Simulation summary

PBEsol predicts that intermetallic NaAu4In2 (I4/mcm) has an ω_log of 6.7 meV, a λL (clean limit) of 43 nm, a clean-limit coherence length of 5019 nm and a product λ⟨ω²⟩ of EPC constant and mean square phonon frequency of 38 meV².

HSE06 predicts that Cd2TeSe (R3m) has a calculated minimum direct band gap of 1.06 eV.

r²SCAN predicts that rock-salt SrO (Fm-3m) has a maximum acousto-optical figure of merit n⁶p²/(ρv³) for longitudinal sound waves of 0.47 10⁻¹⁵ s³/kg, a maximum Brillouin figure of merit n⁷p²/(ρv) of 30.0 10⁻⁹ m² s/kg, a pressure derivative of the average refractive index (dn/dP) of 1.29 10⁻³ per GPa and a highest photoelastic stress coefficient of 3.74 per TPa.

HSEsol predicts that Ag2Ga2Te3Se (C2) has a volume per atom of 28.2 Å³/atom.

HSE06 predicts that copper scandium selenide (CuSc5Se4) (I4/m) has a phonon mean free path at 50% cumulative lattice thermal conductivity at 300 K (BTE, HSE06) of 22.2 nm and a 4-phonon scattering normalised by total scattering for heat-transporting modes at 300 K (phonon Boltzmann equation, HSE06 hybrid DFT) of 9.4 %.

r²SCAN predicts that a (110)-oriented intermetallic Ti3Al2 surface (I4/mmm) has a work function Φ of 3.89 eV.

Ziman's formula (on r2SCAN's electron-phonon coupling, with PBEsol's spin-orbit correction) gives intermetallic CaCu2Au4 (I4/mmm) a d ln ρe-ph/dT at T = 300 K (r2SCAN, SOC-corrected where applicable) of 0.344 % per K.

r²SCAN predicts that cesium actinium niobium oxide (CsAcNb2O7) (P4/mmm) has a mass density of 6.20 g cm⁻³, an energy above the lowest-energy combination of other phases of -7 meV atom⁻¹ and a cohesive energy Ec of 6.48 eV/atom.